Calculated properties

Compound; Case; Functional; Result
gas-phase reaction TaMe5 → TaMe4 + Me; -; PBE0-D3(BJ); "Ta-C distance to the leaving ligand in the reactant 2.164 Å; total Wiberg-Mayer bond order to the leaving ligand 0.89; relaxed force constant of the bond that breaks 193 N/m; Bader charge on the leaving ligand in the reactant -0.47 e; electronic dissociation energy to unrelaxed fragments 336 kJ/mol"
the gas-phase reaction TaCl4(dmp) → TaCl4 + dmp; dmp: 3-dimethylaminopropyl; PBE0-D3(BJ); "Ta-C distance to the leaving ligand in the reactant 2.183 Å; Ta-N distance to the leaving ligand in the reactant 2.468 Å; total Wiberg-Mayer bond order to the leaving ligand 1.15; Bader charge on the leaving ligand in the reactant -0.28 e; electronic dissociation energy to unrelaxed fragments 451 kJ/mol"
gas-phase reaction Ta(NtBu)Me3 → Ta(NtBu)Me2 + Me; -; PBE0-D3(BJ); "Ta-C distance to the leaving ligand in the reactant 2.153 Å; total Wiberg-Mayer bond order to the leaving ligand 0.88; relaxed force constant of the bond that breaks 217 N/m; Bader charge on the leaving ligand in the reactant -0.52 e; electronic dissociation energy to unrelaxed fragments 388 kJ/mol"
the gas-phase reaction Ta(CF3)Cl4 → TaCl4 + CF3; -; PBE0-D3(BJ); "Ta-C distance to the leaving ligand in the reactant 2.257 Å; total Wiberg-Mayer bond order to the leaving ligand 0.71; relaxed force constant of the bond that breaks 167 N/m; Bader charge on the leaving ligand in the reactant -0.50 e; electronic dissociation energy to unrelaxed fragments 266 kJ/mol"